Simulation summary

tetragonal manganese technetium oxide MnTcO4 (space group I41md, #109) / r2SCAN+U / spin polarisation of a current along its best direction 0.0 % / largest altermagnetic splitting 0.00 eV / mean altermagnetic splitting 0.000 eV / lead of the best altermagnetic order over the best other -109.9 meV per magnetic atom
monoclinic calcium aluminum osmium oxide CaAlOsO5 (space group C2/c, #15) / r²SCAN / spin polarisation of a current along its best direction 0.0 % / largest altermagnetic splitting 0.00 eV / mean altermagnetic splitting 0.000 eV / lead of the best altermagnetic order over the best other -16.2 meV per magnetic atom
magnesioferrite (MgFe2O4) / r2SCAN+U / spin polarisation of a current along its best direction 0.0 % / largest altermagnetic splitting 0.00 eV / mean altermagnetic splitting 0.000 eV / lead of the best altermagnetic order over the best other -15.1 meV per magnetic atom
monoclinic NaOsSiO5 (space group C2/c, #15) / r²SCAN / spin polarisation of a current along its best direction 0.0 % / largest altermagnetic splitting 0.00 eV / mean altermagnetic splitting 0.000 eV / lead of the best altermagnetic order over the best other -23.4 meV per magnetic atom
monoclinic iron oxide FeO (space group P21/c, #14) / r2SCAN+U / spin polarisation of a current along its best direction 0.0 % / largest altermagnetic splitting 0.00 eV / mean altermagnetic splitting 0.000 eV / lead of the best altermagnetic order over the best other -18.6 meV per magnetic atom
monoclinic potassium iron fluoride K2FeF5 (space group C2/m, #12) / r2SCAN+U / spin polarisation of a current along its best direction 0.0 % / largest altermagnetic splitting 0.00 eV / mean altermagnetic splitting 0.000 eV
cubic copper manganese sulfide Cu3MnS4 (space group P-43m, #215) / r²SCAN / spin polarisation of a current along its best direction 0.0 % / largest altermagnetic splitting 0.00 eV / mean altermagnetic splitting 0.000 eV
tetragonal rubidium iron chloride Rb2FeCl4 (space group I4/mmm, #139) / r2SCAN+U / spin polarisation of a current along its best direction 0.0 % / largest altermagnetic splitting 0.00 eV / mean altermagnetic splitting 0.000 eV
tetragonal TiCl2F (space group I41md, #109) / r2SCAN+U+rVV10 / spin polarisation of a current along its best direction 0.0 % / largest altermagnetic splitting 0.00 eV / mean altermagnetic splitting 0.000 eV / lead of the best altermagnetic order over the best other -0.2 meV per magnetic atom
tetragonal lithium rhodium oxide Li4RhO4 (space group P42/mnm, #136) / r²SCAN / spin polarisation of a current along its best direction 0.0 % / largest altermagnetic splitting 0.00 eV / mean altermagnetic splitting 0.000 eV / lead of the best altermagnetic order over the best other -6.6 meV per magnetic atom
monoclinic potassium copper oxide K2Cu3O4 (space group C2/m, #12) / r²SCAN / spin polarisation of a current along its best direction 0.0 % / largest altermagnetic splitting 0.00 eV / mean altermagnetic splitting 0.000 eV
monoclinic ruthenium oxide Ru2O5 (space group C2/c, #15) / r²SCAN / spin polarisation of a current along its best direction 32 % / largest altermagnetic splitting 0.37 eV / mean altermagnetic splitting 0.087 eV / lead of the best altermagnetic order over the best other 1.3 meV per magnetic atom
orthorhombic vanadium bromide VBr3 (space group Ama2, #40) / r2SCAN+U+rVV10 / spin polarisation of a current along its best direction 0.0 % / largest altermagnetic splitting 0.00 eV / mean altermagnetic splitting 0.000 eV / lead of the best altermagnetic order over the best other -16.3 meV per magnetic atom
rhombohedral nickel manganese oxide NiMnO3 (space group R3c, #161) / r2SCAN+U / spin polarisation of a current along its best direction 0.0 % / largest altermagnetic splitting 0.00 eV / mean altermagnetic splitting 0.000 eV / lead of the best altermagnetic order over the best other -23.1 meV per magnetic atom
Y-211 (BaY2CuO5) / r²SCAN / spin polarisation of a current along its best direction 0.0 % / largest altermagnetic splitting 0.00 eV / mean altermagnetic splitting 0.000 eV / lead of the best altermagnetic order over the best other -2.9 meV per magnetic atom
monoclinic aluminum ruthenium oxide AlRuO4 (space group C2/m, #12) / r2SCAN+rVV10 / spin polarisation of a current along its best direction 0.0 % / largest altermagnetic splitting 0.00 eV / mean altermagnetic splitting 0.000 eV
CsMn2F6 (space group Fd-3m) / r²SCAN / spin polarisation of a current along its best direction 0.0 % / largest altermagnetic splitting 0.00 eV / mean altermagnetic splitting 0.000 eV / lead of the best altermagnetic order over the best other -104.1 meV per magnetic atom
monoclinic yttrium manganese iron oxide Y2MnFeO6 (space group P21/c, #14) / r2SCAN+U / spin polarisation of a current along its best direction 0.0 % / largest altermagnetic splitting 0.00 eV / mean altermagnetic splitting 0.000 eV / lead of the best altermagnetic order over the best other -19.9 meV per magnetic atom
triclinic tungsten chloride WCl4 (space group P-1, #2) / r2SCAN+U+rVV10 / spin polarisation of a current along its best direction 0.0 % / largest altermagnetic splitting 0.00 eV / mean altermagnetic splitting 0.000 eV
orthorhombic copper fluoride CuF4 (space group Fdd2, #43) / r2SCAN+rVV10 / spin polarisation of a current along its best direction 0.0 % / largest altermagnetic splitting 0.00 eV / mean altermagnetic splitting 0.000 eV / lead of the best altermagnetic order over the best other -6.7 meV per magnetic atom
orthorhombic NaCuMoO4(OH) (space group Pnma, #62) / r²SCAN / spin polarisation of a current along its best direction 0.0 % / largest altermagnetic splitting 0.00 eV / mean altermagnetic splitting 0.000 eV / lead of the best altermagnetic order over the best other -3.9 meV per magnetic atom
tetragonal barium molybdenum oxide BaMoO3 (space group P4/mmm, #123) / r2SCAN+U / spin polarisation of a current along its best direction 0.0 % / largest altermagnetic splitting 0.00 eV / mean altermagnetic splitting 0.000 eV
monoclinic chromium oxide Cr2O5 (space group C2/c, #15) / r2SCAN+U / spin polarisation of a current along its best direction 0.0 % / largest altermagnetic splitting 0.00 eV / mean altermagnetic splitting 0.000 eV / lead of the best altermagnetic order over the best other -333.5 meV per magnetic atom
Co3S4 (space group Fd-3m) / r²SCAN / spin polarisation of a current along its best direction 0.0 % / largest altermagnetic splitting 0.00 eV / mean altermagnetic splitting 0.000 eV
orthorhombic sodium bismuth copper oxide NaBiCu2O4 (space group Fmm2, #42) / r²SCAN / spin polarisation of a current along its best direction 0.0 % / largest altermagnetic splitting 0.00 eV / mean altermagnetic splitting 0.000 eV / lead of the best altermagnetic order over the best other -3.3 meV per magnetic atom
monoclinic copper cadmium oxide CuCdO2 (space group C2, #5) / r²SCAN / spin polarisation of a current along its best direction 0.0 % / largest altermagnetic splitting 0.00 eV / mean altermagnetic splitting 0.000 eV / lead of the best altermagnetic order over the best other -4.3 meV per magnetic atom
CsNi2F6 (space group Fd-3m) / r2SCAN+U / spin polarisation of a current along its best direction 0.0 % / largest altermagnetic splitting 0.00 eV / mean altermagnetic splitting 0.000 eV / lead of the best altermagnetic order over the best other -119.3 meV per magnetic atom
tetragonal cesium chromium vanadium chloride Cs2CrVCl6 (space group P42/mcm, #132) / r2SCAN+U / spin polarisation of a current along its best direction 0.0 % / largest altermagnetic splitting 0.00 eV / mean altermagnetic splitting 0.000 eV / lead of the best altermagnetic order over the best other -5.3 meV per magnetic atom
monoclinic silver fluoride Ag3F4 (space group P21/c, #14) / r²SCAN / spin polarisation of a current along its best direction 0.0 % / largest altermagnetic splitting 0.00 eV / mean altermagnetic splitting 0.000 eV / lead of the best altermagnetic order over the best other -1.5 meV per magnetic atom
cubic vanadium chloride VCl2 (space group Fd-3m, #227) / r2SCAN+rVV10 / spin polarisation of a current along its best direction 0.0 % / largest altermagnetic splitting 0.00 eV / mean altermagnetic splitting 0.000 eV / lead of the best altermagnetic order over the best other -1.1 meV per magnetic atom
orthorhombic manganese nitride MnN (space group Cccm, #66) / r²SCAN / spin polarisation of a current along its best direction 0.0 % / largest altermagnetic splitting 0.00 eV / mean altermagnetic splitting 0.000 eV / lead of the best altermagnetic order over the best other -255.5 meV per magnetic atom
triclinic CuCdCl4·4H2O (space group P-1, #2) / r2SCAN+rVV10 / spin polarisation of a current along its best direction 0.0 % / largest altermagnetic splitting 0.00 eV / mean altermagnetic splitting 0.000 eV